DFT results

Formula, Symmetry, Case, Functional, Remark, ΔEf [eV]
CaAl2S2Se2, Cccm, "neutral sulfur-on-selenium antisite (SSe), 56 atoms per supercell, pure elements as reference", PET-MAD-S 1.6 (machine-learned potential), -, -0.4
Ba2In3Ga4Sn, P-4m2, "neutral interstitial gallium (Ga_{i}), 30 atoms per supercell, pure elements as reference", r2SCAN+D3(BJ)-ATM+SOC, doubtful: it includes the strain energy of another functional's geometry, 1.6